Formula	Case	Functional	Mean bond length ⟨r⟩ of the stretching bonds [Å]
α-cristobalite SiO2(101) surface with 4.9 single silanol groups per nm²	band of the Ru-C stretch of CH bonded to two C and Ru (one mode per cell) at the reacting site before the step O-Ru(C5H5)* + H2O → O-Ru(OH)* + CpH (earlier: RuCp2 binds at O-H and loses Cp as CpH), cell area 1.6 nm²	rev-vdW-DF2	2.092